Computed values

| formula | functional | r(Sc···I) of the scissile bond in the transition structure [Å] | modulus of the imaginary harmonic frequency of the transition structure on a rigid slab [cm⁻¹] | net Bader charge on the adsorbate in the activated complex [e] | ZPE correction to E$_a$,fwd [eV] |
|---|---|---|---|---|---|
| ScI$_3$* → ScI$_2$* + I* on Al/Sc-terminated Al$_3$Sc(111) | rev-vdW-DF2 | 4.48 | 33 | -0.47 | -0.01 |